Simulation summary

InGa3P4 [Amm2]
functional: DFT-PBE
theoretical energy band gap: 0.89 eV

MoSiC2 [P6_3mc], +1% isotropic strain within the (0001) plane
functional: DFT-PBEsol
theoretical energy band gap: 0.00 eV

CuPt-ordered InGaAs2 [R3m]
functional: PBEsol0
theoretical energy band gap: 0.69 eV
experimental value: Ga0.5In0.5As (alloy): band gap = 0.8 eV (polycrystal, 100 K, direct, n = 5e16 to 2.5e18 cm-3, photoconductivity)

WMoO6 [P2_1], +3% uniaxial strain parallel to [010]
functional: PBE0@PBE
theoretical energy band gap: 3.51 eV

titanium monoantimonide (TiSb) [Fm-3m]
functional: DFT (LDA)
theoretical energy band gap: 0.00 eV

HfZrN2 [P-6m2], at the lattice parameters of HfTiN2
functional: rSCAN
theoretical energy band gap: 0.00 eV

Zr4HfO10 [Immm], at 6 GPa
functional: LAK
theoretical energy band gap: 4.11 eV

Ga6AlSb7 [Imm2]
functional: DFT-PBEsol
theoretical energy band gap: 0.18 eV